wurtzite GaN with Mg on 16.7% of the cation sites and Ge on 16.7% of the cation sites, stress-free, one quasi-random Ga32Mg8Ge8N48 cell, uniform polarization reversal through the layered hexagonal structure by r2SCAN (remark: the same calculation in r2SCAN+rVV10 missed its lab check; real films switch at far lower fields) -> forward intrinsic coercive field (maximum-slope estimate from the switching path) 40.6 MV/cm, backward-switching intrinsic Ec, from the steepest gradient of the energy–polarization path 41.0 MV/cm
reaction IrCl(CO)3* → Ir(CO)3* + Cl* on Si-terminated IrSi(011) (axes b < a < c) precovered with 7.6 CH3 per nm², 1.57 nm² cell by harmonic transition-state theory on optB88-vdW//rev-vdW-DF2 (remark: the same calculation in rev-vdW-DF2 missed its lab check on clean surfaces' barriers; an adsorbed state may be short-lived; the saddle has no imaginary mode on a rigid slab; the surface itself rearranges; the layer rearranges into a higher form than its reference, and a lower one may exist; may be too fast, as any rise to the separated fragments isn't counted) -> log10(kf/s⁻¹) at 200 °C -5.9, log10(kf/s⁻¹) at 300 °C -3.4, log10(kf/s⁻¹) at 400 °C -1.7
CH3C(C)O* → CH3CO* + C* on Pt(111) by RPBE//rev-vdW-DF2 -> energy barrier for the surface reaction from the adsorbed initial state 1.23 eV
amorphous indium-gallium oxide (1:1 In:Ga), O atom (bonded to 3 Ga; 2.00 Å from the defect) at an O vacancy (charge +2; the missing O was bonded to 3 Ga; nearest metals Ga at 2.0 Å, Ga at 2.2 Å, Ga at 2.3 Å, Ga at 3.2 Å and In at 3.5 Å) by r2SCAN (remark: such values missed their lab check; a learned potential made the glass) -> ¹⁷O NMR quadrupolar coupling parameter C_Q 5.00 MHz, electric-field-gradient (EFG) asymmetry η 0.73
Al(C2H5)I–I bond-breaking step Al(C2H5)I2* → Al(C2H5)I* + I* on Al-terminated D023-ZrAl3(110) by harmonic transition-state theory on rev-vdW-DF2 (remark: this method missed its lab check on barriers) -> log10(kf/s⁻¹) at 200 °C 11.8, log10(kf/s⁻¹) at 300 °C 12.0, log10(kf/s⁻¹) at 400 °C 12.1, log10 of the reverse reaction rate per site in s⁻¹ at unit coverages and 300 °C 9.4, log₁₀ of the surface reaction probability per collision from the gas phase at 300 °C 0.0
amorphous mixed oxide of indium, gallium and zinc in the atomic proportions 1:3:6, Ga atom (bonded to 4 O at 1.82 to 1.93 Å), defect-free, quenched sample 7 by LAK on r2SCAN geometries (remark: such values missed their lab check; a learned potential made the glass) -> ⁷¹Ga quadrupole coupling constant (C_Q) 20.6 MHz
a free-standing (100) film of 6 cation layers cut from polar orthorhombic (Pca21) ZrO2, polar axis c, 1×2 cell, bare, doped with 2 Dy for Zr and 1 O vacancy per 51 Å² cell, dopants in the outermost cation layer by r2SCAN+rVV10 (remark: not checked against measurements; the doped film is only metastable) -> dopant solution energy per Dy atom, bixbyite Dy2O3 consumed and monoclinic ZrO2 released 0.216 eV per Dy, doping-induced change in the vacuum level difference (dopant-side surface minus opposite surface) -1.04 eV
ordered Mg0.125Zn0.875Se [F-43m], C substitutional on Zn (C_Zn), an ordered alloy, on the 24g site with 4 Se neighbours at a mean 2.46 Å, with the pure elements as reservoirs by r2SCAN with HSE06 band edges (remark: not checked against measurements) -> formation energy (EF = Eg/2) 6.71 eV, ground-state defect charge for EF − EV = Eg/2 1 e